DFT results

- Fe2Se3 in Pmmn: r2SCAN meta-GGA density 4.61 g/cm3, cohesion energy 3.73 eV per atom
- CaMn2N2 in P-3m1: r²SCAN+rVV10 density 4.74 g/cm3, cohesion energy 4.53 eV per atom
- AgMnSi2O6 in C2/c: r2SCAN meta-GGA density 4.76 g/cm3, energy above the convex hull of competing phases 103 meV atom⁻¹, cohesion energy 5.56 eV per atom
- VTcCl6 in P-1: r²SCAN+U density 3.14 g/cm3, energy above the convex hull of competing phases 74 meV atom⁻¹
- Na2CuAs in Cmcm: r²SCAN+rVV10 density 3.76 g/cm3, energy above the convex hull of competing phases -28 meV atom⁻¹, cohesion energy 2.81 eV per atom
- Gd(OH)2Cl in P21/m: r²SCAN+rVV10 density 5.32 g/cm3, energy above the convex hull of competing phases -51 meV atom⁻¹, cohesion energy 4.99 eV per atom
- Ga2Al4O9 in C2/m: r2SCAN meta-GGA density 4.48 g/cm3, energy above the convex hull of competing phases 9 meV atom⁻¹, cohesion energy 5.93 eV per atom
- ZrIrP in Pnma: DFT (PBE) density 11.20 g/cm3, energy above the convex hull of competing phases -110 meV atom⁻¹, cohesion energy 6.85 eV per atom, density of states at the Fermi level 0.16 per eV per atom
- Na4P2S7 in C2: r²SCAN+rVV10 density 1.95 g/cm3, energy above the convex hull of competing phases 41 meV atom⁻¹, cohesion energy 3.44 eV per atom
- Li3Cd2Fe3S8 in Cc: r²SCAN+rVV10 density 3.33 g/cm3, energy above the convex hull of competing phases 33 meV atom⁻¹, cohesion energy 3.78 eV per atom
- LaTcN3 in C2/c: r2SCAN meta-GGA density 5.74 g/cm3, energy above the convex hull of competing phases 65 meV atom⁻¹, cohesion energy 5.69 eV per atom, density of states at the Fermi level 0.24 per eV per atom
- Cs2HfCl6 in Fm-3m: r²SCAN+rVV10 density 4.00 g/cm3, cohesion energy 4.20 eV per atom; vs expt.: density 3.9 g/cm³ (single crystal)
- SrCu2As2 in I4/mmm: DFT (PBE) density 6.23 g/cm3, energy above the convex hull of competing phases 17 meV atom⁻¹, cohesion energy 3.43 eV per atom, density of states at the Fermi level 0.41 per eV per atom
- PbZnB2O5 in C2: r2SCAN meta-GGA density 5.62 g/cm3, energy above the convex hull of competing phases 40 meV atom⁻¹, cohesion energy 5.52 eV per atom
- Sc3Fe2Si3 in Cmcm: DFT (PBEsol) density 4.49 g/cm3, density of states at the Fermi level 0.47 per eV per atom
- TlMnCrO4 in P21/m: r²SCAN+rVV10 density 6.61 g/cm3, energy above the convex hull of competing phases -12 meV atom⁻¹, cohesion energy 4.96 eV per atom
- HfNi2Pt in P4/mmm: r2SCAN meta-GGA density 14.73 g/cm3, cohesion energy 6.08 eV per atom, density of states at the Fermi level 0.18 per eV per atom
- NaLi3Rh2Bi2 in P-4m2: r2SCAN meta-GGA density 7.99 g/cm3, energy above the convex hull of competing phases 161 meV atom⁻¹, cohesion energy 2.95 eV per atom, density of states at the Fermi level 0.51 per eV per atom
- greigite (Fe3S4): r²SCAN+rVV10 density 4.11 g/cm3, energy above the convex hull of competing phases -4 meV atom⁻¹, cohesion energy 4.42 eV per atom, density of states at the Fermi level 0.60 per eV per atom; vs expt.: density 4.049 g/cm³ (greigite, directly measured, natural mineral)
- GdPd6Hg in Fm-3m: r2SCAN meta-GGA density 12.35 g/cm3, energy above the convex hull of competing phases 24 meV atom⁻¹, cohesion energy 4.12 eV per atom, density of states at the Fermi level 0.52 per eV per atom
- tridymite-type AlPO4 in P63mc: r²SCAN+U density 1.93 g/cm3, energy above the convex hull of competing phases 24 meV atom⁻¹; vs expt.: AlPO4 (berlinite (α-quartz type), P3121): density 2.618 g/cm³ (298 K, X-ray diffraction)
- GdAg6In in Fm-3m: r2SCAN meta-GGA density 9.83 g/cm3, energy above the convex hull of competing phases 203 meV atom⁻¹, cohesion energy 2.94 eV per atom, density of states at the Fermi level 0.35 per eV per atom
- Rb3OI in Pm-3m: r²SCAN+rVV10 density 3.95 g/cm3, cohesion energy 2.75 eV per atom
- Ba2LaN2 in P-3m1: vdW-DF-cx density 5.57 g/cm3, energy above the convex hull of competing phases 6 meV atom⁻¹, density of states at the Fermi level 0.43 per eV per atom
- KNiAlF6 in C2/m: r²SCAN+rVV10 density 3.27 g/cm3, energy above the convex hull of competing phases 39 meV atom⁻¹, cohesion energy 4.84 eV per atom
- CdFeO3 in Cm: r2SCAN meta-GGA density 6.85 g/cm3, cohesion energy 4.19 eV per atom
- ReCoP in Pnma: DFT (PBE) density 12.82 g/cm3, energy above the convex hull of competing phases 92 meV atom⁻¹, cohesion energy 5.79 eV per atom, density of states at the Fermi level 0.96 per eV per atom
- CuAl2O4 in I41/amd: r2SCAN meta-GGA density 4.62 g/cm3, energy above the convex hull of competing phases 61 meV atom⁻¹, cohesion energy 5.72 eV per atom; vs expt.: CuAl2O4 (spinel, Fd-3m): density 4.6 g/cm³ (X-ray density)
- Ni2Fe(CN)6 in P-31m: r2SCAN meta-GGA density 2.99 g/cm3, energy above the convex hull of competing phases 291 meV atom⁻¹, cohesion energy 5.64 eV per atom; vs expt.: Ni2Fe(CN)6 (phase not stated): density 1.892 g/cm³
- LiInS2 in Cm: r2SCAN meta-GGA density 3.39 g/cm3, energy above the convex hull of competing phases 14 meV atom⁻¹, cohesion energy 3.59 eV per atom; vs expt.: LiInS2 (orthorhombic, Pna21): density 3.54 g/cm³
- PbBe3O4 in P-62c: r2SCAN meta-GGA density 5.98 g/cm3, energy above the convex hull of competing phases 120 meV atom⁻¹, cohesion energy 5.62 eV per atom
- paraelectric SbSI in Pnma: r²SCAN+rVV10 density 5.17 g/cm3, cohesion energy 2.82 eV per atom; vs expt.: density 5.33 g/cm³ (308 K, X-ray)